DFT results

- cubic ZrN: GGA-PBE energy of formation -2.0 eV/atom; vs experimental value: formation enthalpy = -365.5 kJ/mol (B1)
- trigonal CrTaN2 (P3m1, trigonal), ferromagnetic: GGA-PBEsol energy of formation -0.7 eV/atom
- LuGaAl2O6 (R3): GGA-PBE energy of formation -2.8 eV/atom
- ReMoS3Se (P3m1): PBE+D3(BJ) energy of formation -0.6 eV/atom
- monoclinic Zn3HgS3Te (Cm, monoclinic): PBE+D3 energy of formation -0.6 eV/atom
- orthorhombic Sn4Co4Dy3 (Immm, orthorhombic): GGA-PBE energy of formation -0.4 eV/atom
- Cu2SeTe, 2D form: optB88-vdW energy of formation 0.1 eV/atom
- tetragonal BiNi2Br (P-4m2, tetragonal): GGA-PBEsol energy of formation 0.2 eV/atom
- tetragonal KI3 (I4/mmm, tetragonal): vdW-DF energy of formation -1.1 eV/atom; vs experimental value: KI3 (phase not stated): formation enthalpy = -76.6 kcal/mol (298 K)
- rhombohedral NbTaLiAgO6 (R3, rhombohedral): DFT-LDA energy of formation -2.6 eV/atom
- monoclinic LiNaSb2Se4 (Cm, monoclinic): GGA-PBEsol energy of formation -0.6 eV/atom
- monoclinic Cu4SiCO6 (C2, monoclinic): WC energy of formation -1.0 eV/atom